Relaxed structures from a DFT study of W substituting for Sc at the Σ11 (113)[1-10] symmetric tilt grain boundary in L12 Al3Sc

They can include metastable forms and reference structures, such as a clean host or a free molecule. Learned potentials proposed many of the starting structures, and made any amorphous part.

A periodic cell (Al132Sc43W), relaxed in r2SCAN with the first 24 atoms held:
176
Lattice="11.5587 0 0 -2.8897 9.5839 0 0 0 27.6791" pbc="T T T"
Al 4.335 4.705 0
Al 10.114 4.705 0
Sc 1.445 4.833 0
Sc 7.224 4.833 0
Al 0.033 9.565 0
Al 2.856 9.565 0
Al 5.812 9.565 0
Al 8.636 9.565 0
Al -0.01 2.573 1.354
Al 2.9 2.573 1.354
Al 5.769 2.573 1.354
Al 8.679 2.573 1.354
Al 1.445 7.404 1.386
Al 7.224 7.404 1.386
Sc -1.445 7.397 1.471
Sc 4.335 7.397 1.471
Sc -1.445 7.397 26.208
Sc 4.335 7.397 26.208
Al -0.01 2.573 26.325
Al 2.9 2.573 26.325
Al 5.769 2.573 26.325
Al 8.679 2.573 26.325
Al 1.445 7.404 26.293
Al 7.224 7.404 26.293
Sc 4.333 0.41 2.62
Sc 10.113 0.411 2.619
Al 1.444 0.463 2.562
Al 7.224 0.463 2.563
Al 0.007 5.188 2.558
Al 2.881 5.19 2.557
Al 5.788 5.188 2.557
Al 8.662 5.188 2.557
Sc 1.444 3.044 3.841
Al 4.335 3.046 3.813
Sc 7.225 3.044 3.84
Al 10.114 3.045 3.816
Al 0.002 7.839 3.857
Al 2.887 7.841 3.857
Al 5.781 7.841 3.856
Al 8.666 7.84 3.858
Sc 4.334 5.655 5.047
Al 0.001 0.87 5.078
Al 2.884 0.87 5.077
Al 5.784 0.87 5.076
Al 8.665 0.87 5.078
Sc -1.445 5.654 5.051
Al 1.444 5.66 5.061
Al 7.225 5.661 5.058
Al -0.003 3.482 6.316
Al 2.89 3.484 6.308
Al 5.777 3.483 6.308
Al 8.672 3.481 6.316
Al -1.447 8.267 6.324
Sc 1.444 8.272 6.315
Al 4.335 8.269 6.319
Sc 7.223 8.271 6.314
Al 4.333 1.304 7.538
Al 10.113 1.305 7.547
Al 2.888 6.087 7.544
Al 5.776 6.088 7.542
Sc 1.449 1.301 7.552
Sc 7.218 1.299 7.555
Al -0.001 6.088 7.553
Al 8.671 6.089 7.551
Al 1.444 3.913 8.8
Sc 4.333 3.926 8.784
Al 7.223 3.907 8.803
Sc 10.113 3.916 8.825
Al 0.004 8.702 8.777
Al 2.881 8.701 8.778
Al 5.787 8.699 8.781
Al 8.664 8.699 8.781
Al 0.02 1.746 10.008
Al 2.898 1.743 9.997
Al 5.767 1.74 9.998
Al 8.648 1.744 10.009
Al -1.444 6.528 10.043
Sc 1.458 6.532 10.03
Sc 7.208 6.508 10.021
Al 4.332 6.513 10.055
Sc -1.444 9.17 11.223
Sc 4.333 9.161 11.224
Al 2.922 4.329 11.313
Al 5.742 4.327 11.316
Al 0.035 4.374 11.292
Al 8.635 4.372 11.296
Al 7.221 9.117 11.277
Al 1.447 9.151 11.312
W 4.332 2.126 12.21
Sc 10.113 2.188 12.377
Al 1.556 2.167 12.517
Al 7.112 2.167 12.518
Al 0.007 7.026 12.494
Al 2.908 7.005 12.497
Al 5.75 6.985 12.486
Al 8.671 7.006 12.483
Al 0.055 0.038 13.827
Al 2.881 0.043 13.785
Al 5.788 0.044 13.786
Al 8.61 0.04 13.825
Sc 1.436 4.77 13.843
Al 4.333 4.818 13.791
Sc 7.234 4.775 13.846
Al -1.444 4.887 13.837
Sc 4.333 2.214 15.148
Al -0.017 7.019 15.192
Al 2.893 7.018 15.185
Al 5.767 7.034 15.178
Al 8.693 7.034 15.185
Al 1.414 2.225 15.273
Al 7.252 2.219 15.272
Sc 10.113 2.203 15.314
Al 1.445 9.149 16.34
Al -0.001 4.417 16.393
Al 2.895 4.409 16.364
Al 5.774 4.407 16.362
Al 8.67 4.416 16.393
Al 7.223 9.133 16.392
Sc -1.437 9.199 16.437
Sc 4.324 9.195 16.434
Al -1.443 6.56 17.649
Al 4.333 6.551 17.633
Al 0.002 1.757 17.689
Al 2.904 1.764 17.656
Al 5.766 1.764 17.655
Al 8.664 1.755 17.689
Sc 7.222 6.549 17.656
Sc 1.447 6.56 17.653
Al 1.447 3.932 18.869
Sc 4.335 3.944 18.87
Al 7.221 3.93 18.873
Sc 10.112 3.938 18.877
Al 0.004 8.733 18.888
Al 2.885 8.732 18.886
Al 5.781 8.726 18.892
Al 8.666 8.727 18.893
Sc 1.449 1.323 20.132
Al 4.335 1.331 20.133
Sc 7.221 1.319 20.133
Al -0.001 6.109 20.132
Al 2.889 6.107 20.129
Al 5.779 6.106 20.13
Al 8.67 6.108 20.134
Al 10.113 1.326 20.153
Al 0 3.503 21.367
Al 2.89 3.503 21.364
Al 5.778 3.501 21.365
Al 8.668 3.501 21.368
Al -1.444 8.282 21.353
Sc 1.445 8.292 21.357
Al 4.334 8.282 21.354
Sc 7.223 8.287 21.364
Al 0.004 0.881 22.604
Al 2.888 0.883 22.602
Al 5.783 0.881 22.603
Al 8.665 0.881 22.604
Sc -1.445 5.667 22.632
Al 1.445 5.675 22.621
Sc 4.334 5.668 22.628
Al 7.225 5.672 22.624
Sc 1.445 3.053 23.839
Sc 7.224 3.052 23.84
Al 0.003 7.849 23.82
Al 2.887 7.848 23.82
Al 5.781 7.849 23.821
Al 8.667 7.849 23.822
Al 4.335 3.054 23.864
Al 10.114 3.052 23.864
Sc 4.335 0.414 25.059
Sc 10.114 0.414 25.06
Al 1.445 0.468 25.118
Al 7.224 0.468 25.117
Al 0.009 5.192 25.121
Al 2.881 5.194 25.121
Al 5.787 5.191 25.121
Al 8.66 5.193 25.122

A periodic cell (Al132Sc43W), relaxed in r2SCAN with the first 24 atoms held:
176
Lattice="11.5587 0 0 -2.8897 9.5839 0 0 0 27.6791" pbc="T T T"
Al 4.335 4.705 0
Al 10.114 4.705 0
Sc 1.445 4.833 0
Sc 7.224 4.833 0
Al 0.033 9.565 0
Al 2.856 9.565 0
Al 5.812 9.565 0
Al 8.636 9.565 0
Al -0.01 2.573 1.354
Al 2.9 2.573 1.354
Al 5.769 2.573 1.354
Al 8.679 2.573 1.354
Al 1.445 7.404 1.386
Al 7.224 7.404 1.386
Sc -1.445 7.397 1.471
Sc 4.335 7.397 1.471
Sc -1.445 7.397 26.208
Sc 4.335 7.397 26.208
Al -0.01 2.573 26.325
Al 2.9 2.573 26.325
Al 5.769 2.573 26.325
Al 8.679 2.573 26.325
Al 1.445 7.404 26.293
Al 7.224 7.404 26.293
Sc 4.334 0.414 2.62
Sc 10.113 0.414 2.621
Al 1.445 0.465 2.565
Al 7.224 0.465 2.562
Al 0.009 5.192 2.559
Al 2.881 5.193 2.561
Al 5.788 5.192 2.562
Al 8.661 5.192 2.559
Sc 1.446 3.048 3.843
Sc 7.224 3.049 3.84
Al 4.334 3.052 3.819
Al 10.115 3.052 3.815
Al 0.002 7.846 3.857
Al 2.884 7.845 3.858
Al 5.785 7.845 3.858
Al 8.667 7.847 3.857
Sc -1.444 5.664 5.05
Al 0.005 0.873 5.077
Al 2.887 0.874 5.078
Al 5.78 0.879 5.076
Al 8.666 0.877 5.076
Al 1.445 5.671 5.06
Sc 4.335 5.668 5.06
Al 7.225 5.671 5.058
Al 0.001 3.497 6.317
Al 2.894 3.495 6.317
Al 5.774 3.494 6.313
Al 8.672 3.497 6.313
Al -1.443 8.278 6.318
Sc 1.452 8.286 6.322
Al 4.334 8.277 6.332
Sc 7.216 8.285 6.324
Al 4.34 1.314 7.545
Sc 7.225 1.318 7.527
Al 10.109 1.311 7.548
Al 0 6.099 7.542
Al 2.897 6.111 7.55
Al 8.673 6.099 7.544
Sc 1.446 1.307 7.556
Al 5.768 6.111 7.552
Al 1.446 3.93 8.793
Sc 4.341 3.938 8.816
Al 7.223 3.917 8.803
Sc 10.107 3.921 8.813
Al 0.019 8.724 8.781
Al 2.909 8.73 8.811
Al 5.758 8.727 8.813
Al 8.651 8.72 8.783
Al -0.013 1.735 9.994
Al 2.907 1.736 9.989
Al 5.806 1.712 9.998
Al 8.641 1.711 10.002
Al -1.445 6.545 10.034
Sc 1.443 6.544 10.006
Sc 7.227 6.532 10.008
Al 4.336 6.588 10.059
Sc -1.443 9.18 11.216
W 4.332 9.187 11.196
Al 0.01 4.404 11.286
Al 2.902 4.423 11.29
Al 5.781 4.407 11.284
Al 8.648 4.388 11.281
Al 1.503 9.136 11.276
Al 7.166 9.131 11.278
Al 7.224 2.122 12.425
Sc 4.338 2.208 12.359
Sc 10.115 2.206 12.367
Al 1.449 2.181 12.453
Al 0.021 7.04 12.48
Al 8.645 7.036 12.48
Al 2.929 7.067 12.458
Al 5.744 7.066 12.455
Al 0.021 0.007 13.814
Al 2.869 0.012 13.813
Sc 7.225 4.747 13.812
Sc 1.446 4.769 13.827
Al -1.445 4.874 13.832
Al 4.335 4.902 13.799
Al 2.944 9.583 13.798
Al 5.722 9.576 13.795
Al 1.442 2.191 15.214
Al 7.219 2.167 15.191
Al -0.023 7.009 15.178
Al 2.891 7.027 15.162
Al 5.778 7.025 15.157
Al 8.688 7.007 15.174
Sc 4.331 2.177 15.286
Sc 10.11 2.176 15.287
Al 0.004 4.395 16.371
Al 2.886 4.401 16.365
Al 5.781 4.394 16.355
Al 8.662 4.39 16.363
Al 1.441 9.124 16.398
Al 7.226 9.122 16.397
Sc -1.446 9.18 16.436
Sc 4.333 9.167 16.428
Al -1.446 6.536 17.633
Sc 1.447 6.538 17.648
Al 4.335 6.536 17.621
Sc 7.221 6.534 17.643
Al 0 1.74 17.675
Al 2.887 1.74 17.676
Al 5.78 1.736 17.668
Al 8.665 1.734 17.669
Al 1.443 3.921 18.87
Sc 4.335 3.926 18.852
Al 7.223 3.917 18.867
Sc 10.111 3.921 18.859
Al 0.003 8.71 18.892
Al 2.886 8.708 18.892
Al 5.781 8.706 18.892
Al 8.663 8.708 18.892
Sc 1.444 1.306 20.13
Al 4.333 1.313 20.138
Sc 7.224 1.305 20.126
Al 10.113 1.31 20.139
Al -0.003 6.095 20.126
Al 2.89 6.094 20.127
Al 5.778 6.092 20.125
Al 8.67 6.093 20.125
Al -0.002 3.491 21.361
Al 2.891 3.491 21.36
Al 5.777 3.49 21.359
Al 8.669 3.49 21.359
Al -1.446 8.27 21.355
Sc 1.444 8.277 21.363
Al 4.334 8.271 21.353
Sc 7.223 8.275 21.362
Al 0.002 0.873 22.601
Al 2.888 0.875 22.6
Al 5.782 0.874 22.6
Al 8.666 0.873 22.599
Sc -1.446 5.659 22.626
Al 1.445 5.664 22.618
Sc 4.334 5.659 22.626
Al 7.223 5.663 22.617
Sc 1.444 3.047 23.837
Sc 7.224 3.047 23.835
Al 0.002 7.843 23.82
Al 2.887 7.842 23.82
Al 5.781 7.842 23.82
Al 8.666 7.841 23.82
Al 4.334 3.049 23.86
Al 10.114 3.048 23.862
Sc 4.335 0.412 25.058
Sc 10.114 0.41 25.058
Al 1.445 0.465 25.116
Al 7.224 0.465 25.115
Al 0.008 5.189 25.119
Al 2.881 5.19 25.119
Al 5.787 5.188 25.119
Al 8.661 5.19 25.119

A periodic cell (Al132Sc43W), relaxed in r2SCAN with the first 24 atoms held:
176
Lattice="11.5587 0 0 -2.8897 9.5839 0 0 0 27.6791" pbc="T T T"
Al 4.335 4.705 0
Al 10.114 4.705 0
Sc 1.445 4.833 0
Sc 7.224 4.833 0
Al 0.033 9.565 0
Al 2.856 9.565 0
Al 5.812 9.565 0
Al 8.636 9.565 0
Al -0.01 2.573 1.354
Al 2.9 2.573 1.354
Al 5.769 2.573 1.354
Al 8.679 2.573 1.354
Al 1.445 7.404 1.386
Al 7.224 7.404 1.386
Sc -1.445 7.397 1.471
Sc 4.335 7.397 1.471
Sc -1.445 7.397 26.208
Sc 4.335 7.397 26.208
Al -0.01 2.573 26.325
Al 2.9 2.573 26.325
Al 5.769 2.573 26.325
Al 8.679 2.573 26.325
Al 1.445 7.404 26.293
Al 7.224 7.404 26.293
Sc 4.335 0.412 2.619
Sc 10.113 0.412 2.621
Al 1.446 0.465 2.562
Al 7.223 0.465 2.568
Al 0.009 5.192 2.556
Al 2.88 5.192 2.556
Al 5.786 5.19 2.558
Al 8.663 5.191 2.557
Sc 1.445 3.048 3.841
Al 4.334 3.054 3.815
Al 10.115 3.055 3.811
Sc 7.225 3.055 3.852
Al 0.005 7.84 3.856
Al 2.887 7.842 3.857
Al 5.781 7.844 3.859
Al 8.667 7.843 3.859
Al 0.003 0.875 5.075
Al 2.889 0.878 5.077
Al 5.783 0.877 5.077
Al 8.662 0.873 5.077
Sc -1.451 5.665 5.053
Al 1.446 5.669 5.051
Sc 4.342 5.665 5.053
Al 7.224 5.667 5.073
Al -0.001 3.497 6.309
Al 2.896 3.498 6.308
Al 5.784 3.508 6.319
Al 8.661 3.507 6.321
Al -1.451 8.265 6.333
Sc 1.445 8.276 6.325
Al 4.341 8.267 6.33
Sc 7.224 8.283 6.304
Sc 1.44 1.302 7.539
Al 4.336 1.321 7.527
Sc 7.23 1.314 7.542
Al 10.112 1.305 7.54
Al -0.019 6.102 7.545
Al 2.909 6.104 7.544
Al 5.803 6.109 7.585
Al 8.644 6.108 7.586
Al 1.445 3.927 8.784
Sc 4.33 3.928 8.798
Sc 10.119 3.915 8.799
Al 7.226 3.971 8.809
Al -0.012 8.705 8.772
Al 2.905 8.706 8.771
Al 5.806 8.679 8.788
Al 8.641 8.676 8.789
Al -0.005 1.732 9.978
Al 2.889 1.748 9.98
Al 8.662 1.746 9.98
Al 5.794 1.761 9.981
Al -1.494 6.542 10.028
Sc 1.445 6.544 9.995
Al 4.385 6.546 10.025
W 7.224 6.542 10.019
Sc -1.44 9.187 11.215
Sc 4.329 9.196 11.213
Al -0.012 4.418 11.277
Al 2.897 4.42 11.274
Al 5.816 4.441 11.261
Al 8.637 4.439 11.263
Al 1.446 9.123 11.278
Al 7.222 9.083 11.251
Sc 4.346 2.215 12.348
Sc 10.106 2.196 12.338
Al 1.445 2.188 12.44
Al 7.229 2.198 12.432
Al 5.783 7.009 12.444
Al 8.666 7.007 12.445
Al -0.028 7.012 12.459
Al 2.916 7.012 12.459
Al 0.027 0.018 13.807
Al 2.858 0.032 13.815
Al 5.81 0.026 13.815
Al 8.638 0.01 13.804
Sc 1.445 4.766 13.808
Al -1.455 4.879 13.81
Al 4.343 4.887 13.807
Sc 7.224 4.739 13.853
Al 1.442 2.192 15.21
Al 7.217 2.181 15.209
Al -0.016 7.009 15.164
Al 2.901 7.009 15.163
Al 5.77 7 15.175
Al 8.678 6.998 15.176
Sc 4.33 2.193 15.29
Sc 10.107 2.185 15.28
Al 0.006 4.393 16.372
Al 2.877 4.395 16.376
Al 5.784 4.39 16.382
Al 8.662 4.391 16.379
Al 1.443 9.12 16.372
Al 7.222 9.114 16.372
Sc -1.449 9.17 16.423
Sc 4.335 9.168 16.424
Al -1.446 6.535 17.635
Sc 1.443 6.538 17.648
Al 4.333 6.536 17.636
Al -0.001 1.738 17.669
Al 2.884 1.739 17.674
Al 5.778 1.738 17.674
Al 8.667 1.736 17.672
Sc 7.223 6.534 17.655
Al 1.443 3.919 18.87
Sc 4.333 3.922 18.865
Al 7.223 3.917 18.878
Sc 10.112 3.921 18.864
Al 0 8.709 18.888
Al 2.885 8.709 18.888
Al 5.781 8.708 18.89
Al 8.664 8.709 18.889
Sc 1.443 1.305 20.129
Al 4.333 1.311 20.137
Sc 7.224 1.304 20.131
Al 10.113 1.311 20.137
Al -0.002 6.092 20.127
Al 2.888 6.092 20.128
Al 5.777 6.092 20.131
Al 8.669 6.092 20.13
Al -0.002 3.49 21.361
Al 2.889 3.49 21.363
Al 5.777 3.49 21.363
Al 8.669 3.49 21.363
Al -1.446 8.27 21.353
Sc 1.443 8.276 21.36
Al 4.333 8.27 21.354
Sc 7.223 8.277 21.361
Al 0.003 0.872 22.601
Al 2.886 0.872 22.601
Al 5.782 0.873 22.601
Al 8.666 0.873 22.601
Sc -1.445 5.658 22.627
Al 1.444 5.664 22.619
Sc 4.333 5.659 22.629
Al 7.223 5.664 22.62
Sc 1.444 3.047 23.837
Sc 7.224 3.046 23.838
Al 0.002 7.842 23.82
Al 2.886 7.841 23.82
Al 5.782 7.842 23.82
Al 8.666 7.842 23.82
Al 4.334 3.048 23.863
Al 10.113 3.048 23.863
Sc 4.334 0.411 25.059
Sc 10.114 0.412 25.059
Al 1.445 0.465 25.115
Al 7.224 0.465 25.116
Al 0.008 5.19 25.119
Al 2.88 5.191 25.12
Al 5.787 5.189 25.121
Al 8.66 5.191 25.121

A periodic cell (Al132Sc43W), relaxed in r2SCAN with the first 24 atoms held:
176
Lattice="11.5587 0 0 -2.8897 9.5839 0 0 0 27.6791" pbc="T T T"
Al 4.335 4.705 0
Al 10.114 4.705 0
Sc 1.445 4.833 0
Sc 7.224 4.833 0
Al 0.033 9.565 0
Al 2.856 9.565 0
Al 5.812 9.565 0
Al 8.636 9.565 0
Al -0.01 2.573 1.354
Al 2.9 2.573 1.354
Al 5.769 2.573 1.354
Al 8.679 2.573 1.354
Al 1.445 7.404 1.386
Al 7.224 7.404 1.386
Sc -1.445 7.397 1.471
Sc 4.335 7.397 1.471
Sc -1.445 7.397 26.208
Sc 4.335 7.397 26.208
Al -0.01 2.573 26.325
Al 2.9 2.573 26.325
Al 5.769 2.573 26.325
Al 8.679 2.573 26.325
Al 1.445 7.404 26.293
Al 7.224 7.404 26.293
Sc 4.334 0.412 2.621
Sc 10.114 0.412 2.621
Al 1.445 0.465 2.565
Al 7.224 0.465 2.563
Al 0.008 5.189 2.559
Al 2.882 5.19 2.558
Al 5.788 5.189 2.558
Al 8.662 5.19 2.559
Sc 1.446 3.046 3.84
Al 4.335 3.049 3.817
Sc 7.225 3.048 3.839
Al 10.114 3.049 3.818
Al 0.002 7.843 3.859
Al 2.888 7.843 3.859
Al 5.782 7.843 3.858
Al 8.667 7.845 3.86
Al 0.003 0.876 5.08
Al 2.887 0.876 5.08
Al 5.782 0.876 5.077
Al 8.667 0.876 5.078
Sc -1.444 5.66 5.053
Al 1.445 5.664 5.058
Sc 4.336 5.659 5.051
Al 7.225 5.664 5.059
Al -0.003 3.49 6.316
Al 2.894 3.491 6.315
Al 5.781 3.493 6.313
Al 8.669 3.493 6.314
Al -1.446 8.274 6.328
Sc 1.445 8.278 6.317
Al 4.337 8.273 6.322
Sc 7.225 8.279 6.317
Al 4.333 1.32 7.536
Al 10.115 1.317 7.539
Al -0.004 6.094 7.545
Al 2.893 6.093 7.544
Al 5.781 6.091 7.548
Al 8.671 6.094 7.549
Sc 1.445 1.315 7.561
Sc 7.225 1.309 7.55
Al 1.444 3.923 8.822
Sc 4.329 3.93 8.82
Al 7.226 3.923 8.801
Sc 10.119 3.931 8.819
Al -0.003 8.718 8.785
Al 2.888 8.715 8.779
Al 5.786 8.713 8.785
Al 8.669 8.715 8.792
Al 5.782 1.746 10
Al 8.672 1.743 10
Al 0.009 1.76 10.012
Al 2.877 1.763 10.013
Al 4.327 6.532 10.049
Sc 7.225 6.533 10.03
Sc 1.444 6.553 9.982
Al -1.436 6.536 10.053
Sc 4.327 9.162 11.232
Al 5.768 4.401 11.309
Al 8.681 4.399 11.309
Al 1.442 9.111 11.298
Al 7.227 9.113 11.296
Sc -1.439 9.188 11.25
Al 0.039 4.419 11.352
Al 2.852 4.419 11.351
Sc 4.346 2.177 12.372
Sc 10.106 2.177 12.373
Al 7.227 2.174 12.454
Al 1.448 2.26 12.487
Al 0.028 6.98 12.496
Al 2.859 6.976 12.499
Al 5.743 6.993 12.497
Al 8.709 6.995 12.496
Al 0.039 0.036 13.839
Al 2.866 0.019 13.838
Al 8.623 0 13.838
Sc 7.224 4.746 13.839
W 1.45 4.778 13.835
Al -1.366 4.86 13.837
Al 4.257 4.854 13.838
Al 2.911 9.569 13.839
Al 7.217 2.173 15.222
Al 1.438 2.261 15.187
Al 0.025 6.98 15.181
Al 2.856 6.977 15.18
Al 5.74 6.993 15.18
Al 8.707 6.996 15.182
Sc 4.337 2.178 15.305
Sc 10.097 2.177 15.305
Al 0.035 4.419 16.324
Al 2.847 4.419 16.325
Al 5.764 4.4 16.368
Al 8.677 4.4 16.369
Al 1.438 9.111 16.379
Al 7.224 9.112 16.38
Sc -1.442 9.189 16.427
Sc 4.324 9.162 16.445
Al -1.439 6.537 17.624
Al 4.324 6.533 17.628
Sc 7.222 6.533 17.647
Al 5.777 1.746 17.677
Al 8.667 1.743 17.679
Al 0.005 1.76 17.665
Al 2.873 1.763 17.665
Sc 1.442 6.553 17.697
Al 1.441 3.923 18.856
Sc 4.326 3.93 18.857
Al 7.223 3.923 18.877
Sc 10.116 3.931 18.858
Al -0.007 8.718 18.892
Al 2.885 8.716 18.899
Al 5.783 8.713 18.892
Al 8.666 8.716 18.885
Sc 1.442 1.315 20.117
Al 4.331 1.32 20.142
Sc 7.223 1.309 20.128
Al 10.113 1.317 20.139
Al -0.007 6.094 20.133
Al 2.89 6.092 20.135
Al 5.779 6.091 20.13
Al 8.668 6.093 20.129
Al -0.005 3.49 21.362
Al 2.892 3.49 21.363
Al 5.778 3.493 21.365
Al 8.666 3.493 21.364
Al -1.448 8.273 21.35
Sc 1.442 8.277 21.361
Al 4.334 8.272 21.356
Sc 7.223 8.278 21.361
Al 0.001 0.876 22.598
Al 2.886 0.876 22.598
Al 5.781 0.876 22.601
Al 8.666 0.876 22.601
Sc -1.446 5.66 22.625
Al 1.443 5.664 22.621
Sc 4.333 5.659 22.627
Al 7.223 5.663 22.619
Sc 1.444 3.046 23.839
Sc 7.223 3.047 23.839
Al 0 7.844 23.819
Al 2.887 7.842 23.82
Al 5.781 7.844 23.819
Al 8.666 7.844 23.819
Al 4.334 3.048 23.861
Al 10.113 3.049 23.861
Sc 4.334 0.411 25.058
Sc 10.114 0.412 25.058
Al 1.445 0.465 25.115
Al 7.224 0.465 25.116
Al 0.007 5.189 25.12
Al 2.88 5.191 25.121
Al 5.787 5.189 25.12
Al 8.66 5.19 25.12

A slab (Al132Sc43W), relaxed in r2SCAN with the first 24 atoms held:
176
Lattice="11.5587 0 0 -2.8897 9.5839 0 0 0 39.16" pbc="T T F"
Sc -1.445 7.403 18.724
Sc 4.334 7.403 18.724
Al -0.007 2.579 18.839
Al 2.896 2.579 18.839
Al 5.773 2.579 18.839
Al 8.675 2.579 18.839
Al 1.444 7.412 18.81
Al 7.224 7.412 18.81
Al 4.334 4.71 20.189
Al 10.114 4.71 20.189
Sc 1.444 4.84 20.193
Sc 7.224 4.84 20.193
Al 0.034 9.574 20.193
Al 2.855 9.574 20.193
Al 5.814 9.574 20.193
Al 8.635 9.574 20.193
Al -0.008 2.581 21.546
Al 2.897 2.581 21.546
Al 5.772 2.581 21.546
Al 8.677 2.581 21.546
Al 1.444 7.412 21.581
Al 7.224 7.412 21.581
Sc -1.445 7.401 21.663
Sc 4.334 7.401 21.663
Sc 1.445 4.73 6.497
Sc 7.224 4.73 6.497
Al -1.444 4.984 6.55
Al 4.335 4.984 6.55
Al 0.081 9.557 6.59
Al 2.808 9.558 6.589
Al 5.861 9.557 6.591
Al 8.588 9.558 6.589
Al 1.445 2.105 7.559
Al 7.224 2.105 7.559
Al 0.026 6.993 7.623
Al 2.865 6.993 7.622
Al 5.805 6.993 7.623
Al 8.644 6.993 7.622
Sc 4.335 2.245 7.659
Sc 10.114 2.245 7.659
Al -0.001 4.365 8.936
Al 2.891 4.366 8.938
Al 5.778 4.365 8.936
Al 8.67 4.365 8.937
Sc -1.445 9.123 8.988
Sc 4.335 9.123 8.988
Al 1.445 9.155 8.992
Al 7.224 9.155 8.992
Al 2.878 1.76 10.15
Al 8.657 1.76 10.15
Al -1.445 6.514 10.123
Al 4.335 6.514 10.123
Al 0.012 1.76 10.151
Al 5.792 1.76 10.151
Sc 1.445 6.521 10.216
Sc 7.224 6.521 10.217
Al 1.445 3.929 11.433
Sc 4.335 3.929 11.42
Al 7.224 3.929 11.433
Sc 10.114 3.929 11.42
Al -0.005 8.706 11.429
Al 2.896 8.706 11.429
Al 5.774 8.706 11.429
Al 8.676 8.706 11.429
Sc 1.445 1.319 12.645
Al 4.335 1.314 12.64
Sc 7.224 1.319 12.645
Al 10.114 1.314 12.64
Al -0.006 6.1 12.666
Al 2.896 6.1 12.666
Al 5.774 6.1 12.666
Al 8.675 6.1 12.666
Al -0.004 3.492 13.894
Al 2.893 3.492 13.894
Al 5.776 3.492 13.894
Al 8.673 3.492 13.894
Al -1.445 8.284 13.896
Sc 1.445 8.288 13.885
Al 4.335 8.284 13.896
Sc 7.224 8.288 13.885
Al 0.001 0.884 15.119
Al 2.887 0.883 15.119
Al 5.781 0.884 15.12
Al 8.666 0.883 15.12
Al 1.445 5.67 15.141
Al 7.224 5.67 15.141
Sc -1.444 5.664 15.163
Sc 4.335 5.664 15.163
Al 0.002 7.85 16.342
Al 2.886 7.85 16.343
Al 5.781 7.851 16.343
Al 8.667 7.851 16.342
Sc 1.445 3.053 16.358
Al 4.335 3.053 16.386
Sc 7.224 3.053 16.358
Al 10.114 3.053 16.386
Sc 4.334 0.419 17.575
Sc 10.113 0.419 17.576
Al 1.444 0.47 17.634
Al 7.224 0.47 17.634
Al 0.009 5.196 17.64
Al 2.879 5.197 17.641
Al 5.789 5.197 17.64
Al 8.659 5.197 17.641
Al 0.011 5.199 22.747
Al 2.878 5.199 22.747
Al 5.784 5.195 22.746
Al 8.663 5.197 22.745
Sc 4.334 0.419 22.811
Sc 10.114 0.421 22.806
Al 1.445 0.469 22.755
Al 7.223 0.467 22.753
Sc 7.224 3.048 24.016
Sc 1.445 3.052 24.022
Al 4.332 3.055 24.005
Al 10.116 3.054 24.003
Al 5.777 7.853 24.044
Al 8.671 7.854 24.046
Al 2.885 7.849 24.053
Al 0.004 7.85 24.054
Sc -1.447 5.668 25.238
Al 1.445 5.676 25.24
Sc 4.335 5.669 25.235
Al 7.223 5.665 25.222
Al 0.006 0.877 25.262
Al 2.885 0.879 25.27
Al 5.783 0.878 25.268
Al 8.663 0.876 25.26
Al 0.009 3.493 26.489
Al 2.885 3.495 26.49
Al 5.783 3.493 26.478
Al 8.659 3.491 26.477
Al -1.44 8.271 26.529
Sc 1.445 8.29 26.532
Al 4.329 8.273 26.527
Sc 7.223 8.285 26.491
Sc 1.439 1.305 27.746
Al 4.333 1.322 27.721
Sc 7.23 1.316 27.738
Al 10.113 1.303 27.723
Al -0.006 6.103 27.736
Al 2.896 6.102 27.736
Al 5.79 6.092 27.701
Al 8.656 6.091 27.699
Sc 4.337 3.916 28.931
Sc 10.11 3.909 28.92
Al 1.444 3.917 29.026
Al 7.225 3.928 28.987
Al -0.003 8.725 29.022
Al 2.896 8.728 29.021
Al 5.807 8.687 28.993
Al 8.637 8.685 28.991
W 7.224 6.474 29.931
Al -0.012 1.751 30.194
Al 2.897 1.758 30.215
Al 5.791 1.776 30.207
Al 8.661 1.765 30.191
Sc 1.445 6.524 30.199
Al -1.55 6.552 30.164
Al 4.44 6.561 30.165
Al 8.641 4.462 31.448
Al -0.055 4.408 31.511
Al 2.929 4.416 31.517
Al 5.829 4.471 31.453
Al 7.22 9.011 31.471
Sc -1.45 9.243 31.513
Sc 4.33 9.256 31.522
Al 1.442 9.05 31.701
Al -0.226 6.91 32.535
Al 3.106 6.917 32.538
Sc 10.099 2.112 32.595
Sc 4.356 2.18 32.626
Al 1.442 2.39 32.581
Al 7.233 2.439 32.561
Al 5.894 6.974 32.572
Al 8.547 6.962 32.561
